DFT results

When CuGa3Sc4 (space group R-3m) is calculated with r²SCAN, the states at the Fermi level is 0.68 per eV per atom.

When BrI3Sn2 (space group P-3m1) is calculated with r²SCAN+rVV10, the band centre from the valence band top (filled shells, Br 4p) is -2.74 eV.

We ran r²SCAN+rVV10 on CrSeBr (space group P3m1) and found that its effective density of valence states at 300 K is 9.1e+19 per cm³, its distance to the next valence band of its spin is 0.45 eV and its distance to the valence top of the other spin is 0.41 eV.

We ran r²SCAN+U on F8Pu3 (space group Pm-3m) and found that its volume is 17.2 Å³ per atom.

When GaOsThY (space group Amm2) is calculated with r²SCAN, the reflectance (450 nm) is 53 %, the reflectance (550 nm) is 56 %, the reflectance (633 nm) is 55 % and the reflectance (650 nm) is 56 %.

We ran HSE on SnTe6Tl2U2 (space group C2/m) and found that its calculated least direct gap is 1.16 eV.

We ran r²SCAN+rVV10 shifted to the HSE06 gap on GeTe4Zn2 (space group I-42m) and found that its refractive index at long wavelengths is 3.05, its electronic permittivity is 9.28, its refractive index at 589 nm is 3.89, its birefringence at long wavelengths is 0.013, its birefringence at 589 nm is 0.242 and its onset of direct absorption at 1 per μm is 1.67 eV.

When TlLa2IO8 (space group C2/m) is calculated with r²SCAN, the mean Bader basin volume (Tl) is 19.9 Å³, the mean Bader basin volume (La) is 18.6 Å³, the mean Bader basin volume (I) is 8.5 Å³ and the mean Bader basin volume (O) is 14.6 Å³.

When Ba3Hf2InO9 (space group P-3m1) is calculated with r²SCAN, the elastic constant (C11) is 246 GPa, the elastic constant (C12) is 88.8 GPa, the elastic constant (C13) is 98.1 GPa, the elastic constant (C33) is 241 GPa, the elastic constant (C44) is 84.7 GPa and the elastic constant (C14) is -10.5 GPa.

We ran r²SCAN on HfAg9 (space group C2/m) and found that its reflectance (450 nm) is 66 %, its reflectance (550 nm) is 65 %, its reflectance (633 nm) is 65 % and its reflectance (650 nm) is 65 %.

When ScInSe2 (space group R3m) is calculated with r²SCAN+rVV10 shifted to the HSE06 gap, the calculated onset above band gap is 1.79 eV, the onset of direct absorption at 10 per μm is 2.33 eV, the direct absorption at 589 nm is 0.60 per μm and the efficiency of an ideal solar cell 0.5 μm thick by direct absorption is 1.3 %.

We ran r²SCAN on CuF6LiRu (space group Pc) and found that its electrons per atom (filled shells, Cu 3d) is 9.3, its band centre from the valence band top (filled shells, Cu 3d) is -2.33 eV, its electrons per atom (filled shells, Ru 4d) is 5.9, its band centre from the valence band top (filled shells, Ru 4d) is -2.77 eV, its electrons per atom (filled shells, F 2p) is 5.6 and its band centre from the valence band top (filled shells, F 2p) is -5.68 eV.